Computed values

formula	case	method	remark	mean length of its N-Si bonds to the surface (before the kick) [Å]	Bader charge of the kicked N (before the kick) [e]	mean Bader charge of the Si bonded to it (before the kick) [e]
amorphous Si3N4 bearing fluorine and NH in a rearranged geometry	recoil ejection of N from the surface, kick along the outward normal to the N atom, which has 3 N-Si bonds to the surface and lies 1.35 Å below the highest atom, 1.16 nm² cell at 0 K	r²SCAN	a learned potential made the glass	1.73	-2.30	3.07